Simulation summary

- lead zirconate (R3m), element: Zr: harmonic phonons in HSE06 (as a correction to r²SCAN's) lowest ω$_{opt}$(Γ) from HSE06 (< 0 if imaginary) 19 cm-1, HSE06 hybrid-functional frequency of the top Gamma-point mode excluding the LO shift 802 cm-1, HSE06-calculated lowest vibrational frequency among modes that double the unit cell (negative for an unstable mode) 24 cm-1, minimum phonon frequency ω$_{min}$ from the HSE06 hybrid functional (negative if imaginary, otherwise 0) 0 cm-1, HSE06 maximum phonon frequency ω$_{max}$ 802 cm-1, HSE06 mean phonon frequency ⟨ω⟩ 282 cm-1
- PtNiP$_4$ (P2$_1$/c), element: Pt: HSE06, harmonic lowest ω$_{opt}$(Γ) from HSE06 (< 0 if imaginary) 127 cm-1, HSE06 hybrid-functional frequency of the top Gamma-point mode excluding the LO shift 530 cm-1, HSE06-calculated lowest vibrational frequency among modes that double the unit cell (negative for an unstable mode) 92 cm-1, minimum phonon frequency ω$_{min}$ from the HSE06 hybrid functional (negative if imaginary, otherwise 0) 0 cm-1, HSE06 maximum phonon frequency ω$_{max}$ 547 cm-1, HSE06 mean phonon frequency ⟨ω⟩ 314 cm-1
- MgPa2O6 (C2/c), element: Mg: harmonic phonons in HSE06 (as a correction to r²SCAN's) lowest ω$_{opt}$(Γ) from HSE06 (< 0 if imaginary) 78 cm-1, HSE06 hybrid-functional frequency of the top Gamma-point mode excluding the LO shift 708 cm-1, HSE06-calculated lowest vibrational frequency among modes that double the unit cell (negative for an unstable mode) -18 cm-1, minimum phonon frequency ω$_{min}$ from the HSE06 hybrid functional (negative if imaginary, otherwise 0) -18 cm-1, HSE06 maximum phonon frequency ω$_{max}$ 727 cm-1
- Si4B12O13 (P-3m1): harmonic phonons in HSE06 (as a correction to r²SCAN's) lowest ω$_{opt}$(Γ) from HSE06 (< 0 if imaginary) 51 cm-1, HSE06 hybrid-functional frequency of the top Gamma-point mode excluding the LO shift 1485 cm-1, HSE06-calculated lowest vibrational frequency among modes that double the unit cell (negative for an unstable mode) 45 cm-1, minimum phonon frequency ω$_{min}$ from the HSE06 hybrid functional (negative if imaginary, otherwise 0) 0 cm-1, highest phonon frequency calculated with HSE06 1485 cm-1, HSE06 mean phonon frequency ⟨ω⟩ 663 cm-1